Simulation summary

1. rhombohedral RuAl in R-3m, no. 166: GGA-PBEsol volumetric mass density 7.715 g/cm³, mean nearest-neighbor separation 2.562 Å, lattice parameter along the a axis 2.845 Å, c lattice constant 11.79 Å, average of the 12 shortest interatomic distances from the Ru site 2.704 Å; vs measured: RuAl (B2, Pm-3m): density 7.95 g/cm³
2. monoclinic CoNi3Si4 in Pm, no. 6: GGA-PBE lattice parameter along the a axis 5.223 Å, cell parameter along the b axis 3.234 Å, c lattice constant 5.730 Å, volumetric mass density 5.960 g/cm³, mean nearest-neighbor separation 2.281 Å, angle β between the conventional lattice vectors a and c 90.14 degrees
3. rutile MgF2: LDA calculated energy band gap 6.7 eV; vs measured: optical gap 11.8 eV (single crystal, approximate one-photon absorption edge)
4. trigonal La2YLuO6 in P3m1, no. 156, -1% (0001) biaxial strain: GGA-PBEsol (remark: doubtful) direction-averaged hole mass mh (harmonic mean) 3.958 mₑ
5. orthorhombic Cd3Se2Te in Cmc21, no. 36, uniaxial strain ε = -3.6% along [100]: PET-OMAD-S+D3(BJ) (machine-learned potential) lowest zone-centre optic mode frequency (negative when imaginary) 25.04 cm⁻¹
6. tetragonal TiTaO4 in P-4m2, no. 115: r²SCAN DOS within ~0.2 eV of EF 0.335 states/eV per atom, spin polarization near the Fermi level 77.48 %, largest on-site spin moment 0.632 μB
7. orthorhombic HfTiO4 in Pnc2, no. 30: GGA-PBEsol calculated Eg (direct) 3.183 eV
8. tetragonal Ge5SiN8 in I-4, no. 82: PET-OMat-S (machine-learned potential) bulk elastic modulus 193 GPa
9. tetragonal NaAgBr2 in P4/mmm, no. 123, fixed NaAgCl2 cell: HSE06@PBE calculated Eg (direct) 4.264 eV
10. FePd2Pt in Pmmm, -1.6% uniaxial strain along [010]: GGA-PBEsol net magnetization 1.0 μB per atom
11. CdZnO2 in R3m, +2.25% shear strain between [11-20] and [0001]: GGA-PBE (remark: doubtful: it includes the strain energy of another functional's geometry) E_strained − E_unstrained 0.360 meV per atom
12. orthorhombic Pb2ZrGeO6 in Amm2, no. 38: GGA-PBEsol cell volume per atom 13 Å³ per atom